Relaxed structures from a DFT study of As on Se's site in MgZn3Se4 (P-43m)

They can include metastable forms and reference structures, such as a clean host or a free molecule. Learned potentials proposed many of the starting structures, and made any amorphous part.

A periodic cell (AsMg6Se23Zn18, charge +1, net moment 2 μB), relaxed in DD-RSH-CAM with forces of up to 0.10 eV/Å left:
48
Lattice="-5.7376 -5.7376 5.7376 -5.7376 5.7376 5.7376 -5.7376 0 -11.4751" pbc="T T T"
Se -7.209 -1.45 -9.984
Se -10.02 -1.512 -7.169
Se -7.264 1.428 -7.15
Zn -8.445 -2.871 -5.853
Mg -5.731 0.014 -5.729
Zn -8.646 2.865 -5.724
Se -7.185 -1.472 -4.278
Se -10.018 1.445 -4.286
As -9.963 -4.114 -4.195
Zn -8.613 -0.006 -2.877
Zn -2.864 -0.003 -2.87
Zn -5.719 2.849 -2.863
Zn -11.444 2.867 -2.909
Zn -11.623 -2.87 -2.789
Se -7.196 -4.236 -1.479
Se -10.02 -1.49 -1.485
Se -15.745 -1.434 -1.452
Se -4.269 -1.445 -1.452
Se -12.874 1.423 -1.526
Se -7.209 1.462 -1.478
Se -10.022 4.299 -1.487
Zn -8.622 -2.857 0.017
Mg -11.432 0.004 -0.015
Mg -5.747 0.01 -0.004
Zn -8.588 2.876 -0.002
Se -12.902 -1.483 1.414
Se -9.999 1.47 1.448
Se -10.005 -4.283 1.463
Se -7.201 -1.454 1.454
Se -4.292 1.46 1.472
Se -7.191 4.292 1.454
Zn -5.743 -2.865 2.845
Zn -8.598 0.009 2.868
Zn -2.913 -0.007 2.884
Zn -11.427 2.885 2.856
Zn -5.746 2.877 2.868
Zn -14.159 -0.139 2.965
Se -7.214 -4.238 4.275
Se -10.026 -1.447 4.265
Se -7.186 1.463 4.284
Mg -5.862 5.661 5.643
Zn -8.649 -2.86 5.742
Mg -11.474 0.009 5.729
Mg -5.745 -0.018 5.743
Zn -8.602 2.87 5.727
Se -7.229 -1.467 7.195
Se -10.022 1.478 7.182
Zn -8.627 0.015 8.574

A periodic cell (AsMg6Se23Zn18, charge +2, net moment 1 μB), relaxed in r2SCAN:
48
Lattice="-5.7376 -5.7376 5.7376 -5.7376 5.7376 5.7376 -5.7376 0 -11.4751" pbc="T T T"
Se -7.303 -1.51 -9.901
Se -7.28 1.466 -7.171
Zn -8.517 -2.856 -5.93
Mg -11.45 0.006 -5.681
Mg -5.749 -0.018 -5.739
Zn -8.441 2.879 -5.53
Se -7.239 -1.514 -4.314
Se -9.965 1.498 -4.284
Zn -8.567 0.015 -2.92
Zn -14.244 0.243 -2.862
Zn -11.32 2.968 -2.906
Zn -2.941 -0.013 -2.846
Zn -5.627 2.756 -2.77
Zn -11.841 -2.525 -2.528
Se -7.232 -4.273 -1.513
Se -9.948 -1.514 -1.526
Se -4.296 -1.487 -1.466
Se -7.2 1.435 -1.461
Se -12.701 1.542 -1.528
Se -9.948 4.309 -1.447
Se -15.38 -0.872 -0.865
Mg -0.468 -0.105 -0.11
Zn -8.602 -2.926 0.002
Mg -11.332 0.005 0.001
Mg -5.754 -0.042 0.003
Zn -8.594 2.859 -0.007
As -15.235 0.87 0.87
Se -10.007 -4.315 1.449
Se -12.679 -1.532 1.536
Se -7.253 -1.471 1.464
Se -9.96 1.499 1.491
Se -4.308 1.478 1.513
Se -7.228 4.316 1.475
Zn -6.126 2.553 2.605
Zn -11.483 2.859 2.843
Zn -5.791 -2.835 2.853
Zn -14.205 -0.167 2.871
Zn -8.632 -0.022 2.879
Zn -2.97 -0.004 2.922
Se -7.329 -4.168 4.242
Se -4.33 -1.479 4.286
Se -10.023 -1.444 4.302
Se -7.254 1.434 4.364
Mg -11.498 0.028 5.723
Zn -8.699 -2.822 5.774
Zn -8.696 2.873 5.775
Se -7.3 -1.398 7.236
Se -10.061 1.48 7.242
